compound & system & method & remark & log10 of the surface reaction rate constant relative to the adsorbed state, k in s⁻¹, T = 250 °C \\
\hline
wurtzite-structure (B4) CoO(0001) with 5.7 bridging OH per nm², standing in for the native oxide of cobalt & reaction Ru(tmm)(CO)3 → C7H5O3Ru* + H* (by C-H scission; Ru(tmm)(CO)3 = tricarbonyl(trimethylenemethane)ruthenium) at a full inhibitor layer of acetic acid (bound by AcOH + OH* → C2H3O2* + H2O; 5.7 per nm²), 1.40 nm² surface unit cell, gas-phase pressure of 10 Pa & transition-state theory on HSE06-D3(BJ)//r2SCAN+rVV10 & not checked against measurements; from a constrained structure, not a true saddle; with estimated vibrations & -20.7 \\